Computed values

With PBE, we obtain for the (110) surface of Rh2B (I4/mcm) (remark: perhaps lowered by a distortion) a surface energy σ of 1.61 J/m^2.